Computed values

When an O atom (neighbours Ga at 1.81 Å (which has 3 O), Zn at 1.94 Å (4 O), In at 2.13 Å (5 O); 3.21 Å from the defect) at an O vacancy holding two H (charge +1; as H2; the missing O was bonded to 2 In, 1 Ga and 1 Zn; nearest metals Zn at 2.2 Å, Ga at 2.3 Å, In at 2.6 Å, In at 2.6 Å and Ga at 3.2 Å) in low-density non-crystalline InGaZnO4 (mass density 4.75 g/cm³) is calculated with LAK on r²SCAN geometries (remark: a learned potential made the glass; this form is never the stable one in HSE06), the s-projected atomic spin population (PAW sphere) is 0.003 electrons and the p spin population ρ_p inside the atom's PAW sphere is 0.045 electrons.